We ran PBE+D3(BJ) on an ultrathin sheet of calcium cadmium bromide (CaCdBr4) (P2/m, #10) (1-layer) and found that its energy of cleavage is 0.19 J/m².

When an ultrathin sheet of GeSnSTe (Amm2, #38) (N = 2 layers) is calculated with rev-vdW-DF2, the energy of cleavage is 0.51 J/m².

We ran optB88-vdW on an ultrathin sheet of ZnSiS3 (R3m, #160) (N = 2 layers) and found that its energy of cleavage is 0.48 J/m².

When an ultrathin sheet of beta-InSe (N = 2 layers) is calculated with PBE+D4, the energy of cleavage is 0.31 J/m².

We ran DFT-LDA on a sheet of CuSe (Pmmn) (1 layer) and found that its energy of cleavage is 0.25 J/m².

When an ultrathin sheet of hexagonal graphite (C) (N = 4 layers) is calculated with rev-vdW-DF2 (remark: doubtful), the energy of cleavage is 0.39 J/m².

We ran PET-OMAD-S+D3(BJ) (machine-learned potential) on an ultrathin sheet of indium gallium selenide (In5GaSe6) (Cm, #8) (N = 2 layers) and found that its energy of cleavage is 0.51 J/m².

We ran PET-OMat-S+D3(BJ) (machine-learned potential) on an ultrathin sheet of gold bromide (AuBr) (P4_2/ncm, #138) (N = 3 layers) and found that its energy of cleavage is 0.31 J/m².